First-principles data

Task: estimate the r2SCAN+rVV10 with PBEsol's Born charges and ε∞ result for a (001)-oriented rock-salt SrO/BaO superlattice (1 and 1 cation planes in turn, stress-free, space group P4/mmm, pseudocubic axes a ≤ b, single domain at 0 K and fixed strain) (remark: not checked against measurements; a very soft mode makes the permittivity uncertain normal to the layers; functionals disagree over twofold along one direction; functionals disagree on whether it's polar; its symmetry isn't settled).
Answer: lower bound on the mean static permittivity 140, lower bound on the static permittivity normal to the layers 320, total (electronic + ionic) dielectric constant along a 52.8, zero-frequency dielectric constant for E ∥ b 52.8 and lower bound on the static permittivity along c 320

Task: estimate the DFT-LDA result for perovskite-type SrTiO$_3$ in which zirconium replaces 2 of the titanium atoms in 8 formula units (one quasi-random cell, stress-free, space group Cmc21, pseudocubic axes a ≤ b ≤ c, single domain at 0 K and fixed strain) (remark: the same calculation in r2SCAN+rVV10 missed its lab check; a very soft mode makes the permittivity uncertain along one axis; functionals disagree over twofold along one direction; the cell is polar, so this may be a frozen ferroelectric's response; its symmetry isn't settled; omits the quantum motion that keeps real SrTiO3 non-polar).
Answer: lower bound on the mean static permittivity 410, lower bound on the static permittivity along a 580, lower bound on the static permittivity along b 580 and static ε$_r$ along c 59.2

Q: What does GGA-PBEsol give for a rutile cell of 12 TiO$_2$ formula units with 2 Ti replaced with Y and 1 O atom removed (lowest arrangement found, stress-free, space group Pm, the ideal rutile cell's axes a ≤ b, single domain at 0 K and fixed strain) (remark: the same calculation in r2SCAN+rVV10 missed its lab check; the rutile cell can't hold a distortion that may lower it; a very soft mode makes the permittivity uncertain along one axis; functionals disagree on whether it's polar; the soft mode is very sensitive to the pseudopotentials; the cell is polar, so this may be a frozen ferroelectric's response; its symmetry isn't settled; undoped rutile TiO2 comes out much too soft)?
A: The lower bound on the mean static permittivity is 56, the lower bound on the static permittivity along a is 62, the lower bound on the static permittivity along b is 62 and the static ε$_r$ along c is 47.1.

Task: estimate the GGA-PBEsol result for rutile-structured TiO$_2$ with Ti-site co-substitution of 1 Mg and 2 Sb per 8-f.u. supercell (lowest arrangement found, stress-free, space group Imm2, the ideal rutile cell's axes a ≤ b, single domain at 0 K and fixed strain) (remark: the same calculation in r2SCAN+rVV10 missed its lab check; a very soft mode makes the permittivity uncertain along one axis; functionals disagree over twofold along one direction; the cell is polar, so this may be a frozen ferroelectric's response; its symmetry isn't settled; undoped rutile TiO2 comes out much too soft).
Answer: lower bound on the mean static permittivity 290, lower bound on the static permittivity along a 420, lower bound on the static permittivity along b 420 and static ε$_r$ along c 34.3